Calculated properties

Calculations on a sheet of NiBr2 (two layers, parallel, Br over a deeper Br) with PBE+D3(BJ) yield a magnetic moment per atom of 0.7 μB/atom.

With r²SCAN, we obtain for intermetallic Co2Pt3PdNi2 (Pmm2, No. 25) a magnetic moment per atom of 0.9 μB/atom.

Calculations on IrCo2Pt (C2/m) with LDA yield a magnetic moment per atom of 0.9 μB/atom.

Calculations on a freestanding sheet of CrPI (bilayer, 0° twist, P atop Cr) with rev-vdW-DF2 yield a magnetic moment per atom of 0.7 μB/atom.

Calculations on intermetallic Fe2CuPtNi4 (P2/m, No. 10) (m/n superlattice, m = 1, n = 1) with PBE yield a magnetic moment per atom of 1.1 μB/atom.

Calculations on antiperovskite Mn3GaC with PBEsol yield a magnetic moment per atom of 0.8 μB/atom. In the lab, Mn3GaC (Pm-3m) shows a saturation moment per atom of 0.852 μB (cubic perovskite, ferromagnetic cubic phase).

Calculations on a freestanding sheet of VTeSe (180°-twisted bilayer, Se-on-V stacking) with PBE+D3(BJ) yield a magnetic moment per atom of 0.3 μB/atom.

Calculations on Ti2Mo2CN3 (P3m1, No. 156) with PBE (remark: doubtful) yield a magnetic moment per atom of 0.1 μB/atom.

Calculations on FeRuSiP (Pm, No. 6) (m/n superlattice, m = 2, n = 2) with PBEsol yield a magnetic moment per atom of 0.1 μB/atom.

Calculations on Mn2FeCoPt2Ni2 (P4mm, No. 99) (m/n superlattice, m = 1, n = 1) with PBE yield a magnetic moment per atom of 1.7 μB/atom.

With PBEsol, we obtain for intermetallic FePtPdNi (Pmmm, No. 47) a magnetic moment per atom of 1.2 μB/atom.

With r²SCAN, we obtain for intermetallic MnNi3Al2Zn2 (P4mm, No. 99) (m/n superlattice, m = 2, n = 2) a magnetic moment per atom of 0.4 μB/atom.

With HSE03, we obtain for a freestanding sheet of manganese bismuth telluride MnBi2Te4 a magnetic moment per atom of 0.7 μB/atom.

With r²SCAN, we obtain for the manganese cobalt arsenide MnCoAs (F-43m, No. 216) (remark: doubtful) a magnetic moment per atom of 1.0 μB/atom.

Calculations on the manganese ruthenium oxide MnRuO3 (R3c, No. 161) with PBE yield a magnetic moment per atom of 0.6 μB/atom.

Calculations on bcc Fe (Im-3m) with PBEsol yield a magnetic moment per atom of 2.1 μB/atom. In experiments on it, the saturation moment per atom is 2.22 μB (bulk).

Calculations on intermetallic TaVCo6 (Cmmm, No. 65) (m/n superlattice, m = 1, n = 1) with PW91 yield a magnetic moment per atom of 0.5 μB/atom.

With PW91, we obtain for ThCr2Si2-type SrCo2P2 (I4/mmm, No. 139) a magnetic moment per atom of 0.2 μB/atom.

With PBEsol, we obtain for a sheet of FeBr2 (two layers, parallel, Br over Br) a magnetic moment per atom of 1.3 μB/atom.

With r²SCAN, we obtain for a freestanding sheet of iron(II) iodide (bilayer, 0° twist, I atop Fe) a magnetic moment per atom of 1.3 μB/atom.

With rSCAN, we obtain for Cd2MnNiO4 (P3m1) (1 + 1 superlattice) (remark: not the ground state) a magnetic moment per atom of 0.9 μB/atom.

Calculations on the manganese silver zinc nitride Mn6AgZnN2 (P4/mmm, No. 123) with r²SCAN yield a magnetic moment per atom of 2.0 μB/atom.

With PBEsol, we obtain for MnCoAs2P2 (P2, No. 3) (m/n superlattice, m = 2, n = 2) a magnetic moment per atom of 0.1 μB/atom.

Calculations on the manganese copper cobalt germanide Mn2CuCoGe2 (P-6m2, No. 187) with PBEsol yield a magnetic moment per atom of 1.0 μB/atom.